1. KRbAsOF5 in Imm2: OFR2 mean electron mass 0.82 m_e
2. ZrRuCo2B in P4/mmm, #123, neutral missing Co atom, 30-site supercell: PBEsol+DMFT largest lasting moment of a d shell in the paramagnet 0.356 μB, largest instantaneous moment of a d shell 1.489 μB
3. Co3Pt3Ni2 in Immm, #71, (100) face, 3.6 Å slab: PET-OMat-S (machine-learned potential) surface energy 2.14 J/m2
4. MnSb4Se7 in C2/m, #12: HISS (remark: not the ground state) theoretical widest gap near the Fermi level 0.966 eV, theoretical gap between filled and empty levels 0.966 eV, largest spin moment on one atom 4.643 μB
5. Y5SnSe4 in I4/m, (100) surface, 13.7 Å film: SevenNet-0 (machine-learned potential) surface energy 0.66 J/m2
6. Au4In3SbO8 in R-3m, #166: DFT (PBEsol) volume 15.2 Å³/atom
7. Ti2Rh in I4/mmm, #139, (001) face, 14.5 Å slab: HSEsol work function 4.44 eV
8. Mg3Cd2HgS6 in Cm, #8, neutral missing S atom (site 2 of 6), pure-element reservoirs, 36-atom supercell: SevenNet-0 (machine-learned potential) defect formation energy 2.24 eV
9. corundum-type In2S3, (11-20) face, 6.6 Å slab: DFT (PBEsol) ionization energy 6.12 eV
10. KNa2VO4 in I-42m: r2SCAN meta-GGA volume 14.9 Å³/atom
11. Pd2Ni6N in Fm-3m, #225, (111) face, 8.4 Å slab: r²SCAN+rVV10 surface energy 2.25 J/m2
12. Co3Ag2Cu3 in Cm, #8, neutral missing Cu atom (next to 2 Ag, 6 Co and 4 Cu), 24-site supercell: HSE12 (remark: doubtful: the cells may be in different spin or electronic states, so their differences needn't come from the stated change) spin polarisation near the Fermi level -18.32 %, net spin moment of the cell 18.32 μB, largest spin moment on one atom 2.318 μB
13. Zr4N3 in P-1, #2, substitutional O impurity at the N site (site 1 of 2), 1/12 substitution: r2SCAN meta-GGA lattice constant a 3.265 Å, lattice constant b 5.609 Å, lattice constant c 5.630 Å, mean distance from the doped site to its 6 nearest neighbours 2.337 Å, change in volume per atom -0.065 %
14. Sc2Mo2Cr7Co in Pm, #6, pair in the far arrangement: r2SCAN meta-GGA shortest distance between the two Co atoms 4.816 Å
15. Hf2MoFe3 in R-3m, #166, substitutional Re impurity at the Mo site, 1/4 substitution: r2SCAN meta-GGA (remark: not the ground state; doubtful) substitution energy -0.71 eV
16. Heusler TiPd2Al in Fm-3m, (110) surface, 19.7 Å film: DFT (PBEsol) density of states within about 0.2 eV of the Fermi level 0.761 states/eV per atom